Task: estimate the DFT-HSE06 result for SrHoIO6 [#163] (remark: 4f levels left out).
Answer: theoretical Eg 4.54 eV